First-principles data

HISS predicts that a (100) slab of intermetallic Ru2Ni3Al5 (Cmmm, No. 65) (d_slab = 8.1 Å) has a density of states within about 0.2 eV of the Fermi energy of 0.322 states/eV per atom. HSE06 gives IrSbP (P21/c, No. 14) a theoretical minimum direct band gap of 1.464 eV and a direction-averaged hole mass mh (harmonic mean) of 0.335 m₀. r2SCAN+rVV10 predicts that a neutral cobalt vacancy defect (v_Co) in intermetallic CoPt2Ni2 (R3m, No. 160) (35 atoms/cell) has a density of states within about 0.4 eV of the Fermi energy of 0.887 states/eV per atom, a spin polarization ratio near the Fermi energy of -58.41 %, a net spin magnetic moment per cell of 27.52 Bohr magnetons and a largest atomic spin magnetic moment of 2.183 Bohr magnetons. BEEF-vdW predicts that Br substituting for Te (next to 3 Ca, 1 La and 2 Y) in Ca4LaY3Te8 (R-3m) (1 in 16) has a density of states within about 0.4 eV of the Fermi energy of 0.524 states/eV per atom. r2SCAN gives GeSiC (I41md, No. 109) a mean atomic volume of 14.1 Å3/atom. PET-MAD-S 1.6 (machine-learned potential) predicts that Mo2S2TeSe (Imm2, No. 44) has a θD from the mean sound velocity of 195.4 K. HSE06 gives arsenic incorporated on the antimony sublattice (As_Sb) in zirconium palladium antimonide ZrPd2Sb (P63/mmc, No. 194) (substituted fraction x = 1/8) a density of states within about 0.4 eV of the Fermi energy of 0.427 states/eV per atom. optB88-vdW gives MoRuGe2 (P21) a theoretical bandgap energy of 0.00 eV. r2SCAN gives a neutral scandium vacancy defect (v_Sc) (15-fold site) in scandium platinum carbide Sc3PtC (Imma, No. 74) (vs. pure elements, 30 atoms/cell) a formation energy E_f of 3.47 eV. PBEsol gives the (100) surface of NaO (Immm) (12.5 Å film) a theoretical minimum direct band gap of 1.774 eV. MACE-MPA-0 (machine-learned potential) predicts that intermetallic CoNiCu3 (R3m, No. 160) (remark: without LO-TO splitting) has a highest-frequency Γ mode without LO–TO splitting of 246 cm-1. PBEsol predicts that N substituting for O (site 4 of 5) in LiC2H3O5 (P1) (1 in 20) has a lattice parameter along the a axis of 3.428 Å, a b-axis length of 5.084 Å, a lattice parameter c of 6.080 Å, a doped-site bond distance d_avg, averaged over the 2 nearest neighbours of 1.191 Å and a volumetric strain based on volume per atom of 0.419 %.